Computed values

r²SCAN gives the (11-20) surface of Ga2AlB2As5 (R3m) (7.5 Å film) a CBM depth below vacuum of 4.2 eV.
HISS gives a (110)-oriented tetragonal Pt5Au surface (P4/mmm) (3.9 Å film) a computed band gap E_g of 0.0 eV.
LDA predicts that a S_I center in cubic Cs2TaI6 (Fm-3m) (1 in 24) has an average DOS within approximately ±0.4 eV of the Fermi level of 0.646 states/eV per atom.
optB88-vdW gives a (100)-oriented tetragonal LaTaGe surface (P4/nmm) (8.1 Å film) an average DOS within approximately ±0.2 eV of the Fermi level of 0.851 states/eV per atom.
GGA-PBEsol gives trigonal Ba5Cr5O14 (P-3m1) (remark: not the ground state) a compression modulus of 111 GPa.
r²SCAN gives an Al_Si center (4-fold site) in orthorhombic La2Au4GaSi3 (C222) (1 in 9) an average DOS within approximately ±0.4 eV of the Fermi level of 0.327 states/eV per atom.
GGA-PBEsol predicts that a (010)-oriented triclinic VRuO3 surface (P-1) (8.5 Å film) has an average DOS within approximately ±0.2 eV of the Fermi level of 0.418 states/eV per atom, a DOS spin polarization near E_F of 38.43 % and a largest atomic spin magnetic moment of 0.316 μ_B.
r²SCAN gives a Te_V center in palmierite-type Ba3V2O8 (12.5% Te) a cell length a of 5.856 Å, a cell length c of 21.24 Å, an average bond length at the dopant site (4 nearest neighbors) of 1.900 Å and a relative variation of the volume per atom of 1.783 %.